Calculations on C15b MgCu₄Sn (-0.75% uniaxial strain along [001]) with DFT-r2SCAN yield a mean atomic volume of 14.2 Å³ per atom.
Calculations on In₃B₂As₅ [Imm2, orthorhombic] (+3% biaxial strain in the (100) plane) with DFT-r2SCAN yield a mean atomic volume of 22.6 Å³ per atom.
With DFT-HSE06, we obtain for Hf₃Ru₄N₇ [C2/m, monoclinic] a mean atomic volume of 10.5 Å³ per atom.
Calculations on MgTi2O4 [Fd-3m] (-1.2% uniaxial strain along [111]) with GFN1-xTB (tight binding) yield a mean atomic volume of 9.2 Å³ per atom.
Calculations on Pb₂Hg₃S₂Te₃ [Imm2, orthorhombic] (at 6 GPa) with PET-OMAD-S (machine-learned potential) yield a mean atomic volume of 24.1 Å³ per atom.
Calculations on Sc₆RuTe₂ [P6̄2m, hexagonal] with DFT-r2SCAN yield a mean atomic volume of 22.2 Å³ per atom.
With rev-vdW-DF2, we obtain for In₂SnSe₃ [P2₁/m, monoclinic] a mean atomic volume of 26.6 Å³ per atom.
Calculations on Sc₉Al₃O₂ [P3̄m1, trigonal] (-3.6% uniaxial strain along [11-20]) with DFT-r2SCAN yield a mean atomic volume of 18.0 Å³ per atom.